## AlN (F-43m), (110) surface, 6.2 Å film
RPBE results
ionization potential: 5.5 eV
experimental value: AlN (P63mc): ionisation energy = 9.5 eV (air-exposed epitaxial film, unchanged after sputter and anneal, synchrotron ARUPS)

## LiCuS (P42/mmc), (101) face, thickness t = 6.4 Å
PBE+D3 results
ionization potential: 3.5 eV